Simulation summary

GaNaSbH [P63mc, No. 186]
functional: HSE
calculated bandgap: 1.64 eV

Al2NiCo2 [R3m, No. 160]
functional: LDA
calculated bandgap: 0.00 eV

Al2CoIr2HfTi2 [P-4m2, No. 115]
functional: HSE
calculated bandgap: 0.00 eV

Ga5InTe3Se3 [Cm, No. 8]
functional: HSE06+D3(BJ)
calculated bandgap: 1.69 eV

NiCo2Cu [I-4m2, No. 119]
functional: HSE12
calculated bandgap: 0.00 eV

SnCa2Sr4GeSe8 [C2/m, No. 12]
functional: GGA-PBEsol
calculated bandgap: 1.61 eV

YLaSbAs [R3m, No. 160]
functional: MS0
calculated bandgap: 0.00 eV

MnNi3Y2Ge4 [P-4m2, No. 115]
functional: r²SCAN
calculated bandgap: 0.00 eV